DFT results

We ran PBEsol on HSE06 geometries on Mn on In's site in bixbyite In2O3 (Ia-3) (charge 0, spin 2, on the In site with 6 O at a mean 2.19 Å, about C2 symmetry, nucleus: In with 6 O at 2.13 to 2.25 Å, 3.31 Å from the atom with the most spin, mean of 2 alike) (remark: the isotropic part lacks core polarization) and found that its isotropic hyperfine coupling constant a_iso for ¹¹⁵In is 40.8 MHz and its axial component of the ¹¹⁵In hyperfine tensor, (A∥ − a_iso)/2 is 1.21 MHz.

When a tungsten–vacancy defect pair (W_In–Va_In) in ZnGaInO₄ (P2/m, monoclinic) (Ga and Zn ordered in rows, charge +2, spin 1, on the In site with 6 O at a mean 2.19 Å and the In site with 6 O at a mean 2.19 Å, about C2 symmetry, nucleus: In with 6 O at 2.13 to 2.21 Å, 2.19 Å from the atom with the most spin) is calculated with PBEsol on HSE06 geometries (remark: the isotropic part lacks core polarization), the isotropic hyperfine coupling constant a_iso for ¹¹⁵In is -95.6 MHz and the axial component of the ¹¹⁵In hyperfine tensor, (A∥ − a_iso)/2 is 0.79 MHz.